Sn-doped InAs (F-43m, 6.25% of As sites substituted, 1.1×10²¹ cm⁻³) (periodic array of neutral dopants, at the undoped r2SCAN+rVV10 lattice, no spin-orbit coupling) was studied in LAK on r2SCAN geometries (remark: not checked against measurements), where its mean energy of the Sn p level in the valence band (above the valence band edge) equals -0.63 eV, its bottom of the Sn p level in the valence band (above the valence band edge) equals -0.77 eV, its top of the Sn p level in the valence band (above the valence band edge) equals -0.53 eV, its filling of the Sn p level in the valence band equals 100 % and its share on Sn of the Sn p level in the valence band equals 29 %.